Calculated properties

LAK ΔSCF on r2SCAN geometries predicts that an In atom (with a share of the trapped electrons; neighbours O at 2.11, 2.17, 2.21 and 2.54 Å; nearest metal Zn at 2.73 Å; 1.75 Å from the defect) at an O vacancy holding one H (charge -1; as H on metal; the missing O was bonded to 3 In and 1 Ga; nearest metals Zn at 1.4 Å, In at 1.8 Å, In at 2.3 Å, Ga at 3.0 Å and Ga at 3.5 Å) in InGaZnO4 (amorphous, low density, 5.53 g/cm³) (remark: not checked against measurements; a learned potential made the glass; metals trap two of the electrons, and in HSE06 such forms are almost never as stable as charge +1; includes a lasting rearrangement of the glass; without the cell's charged background, about 0.2 eV higher per unit of positive charge) has an In 3d XPS binding energy shift vs. the mean over In atoms in the defect-free film of -0.20 eV.